First-principles data

r²SCAN+U predicts that YCuO2 (space group Pnnm, No. 58) has a density of 5.77 g/cm³ and an energy above competing phases of 144 meV/atom.
r²SCAN gives InGa3N4 (space group Cm) a density of 6.37 g/cm³, an energy above competing phases of 55 meV/atom and a cohesive energy of 4.22 eV/atom.
r²SCAN predicts that AgZn3 (space group Pmmn, No. 59) has a density of 8.54 g/cm³, an energy above competing phases of 1 meV/atom, a cohesive energy of 1.86 eV/atom and a states at Fermi level of 0.21 per eV per atom.
r²SCAN predicts that CuSc3Zr4N8 (space group R-3m, No. 166) has a density of 5.99 g/cm³, a cohesive energy of 6.59 eV/atom and a states at Fermi level of 0.153 per eV per atom.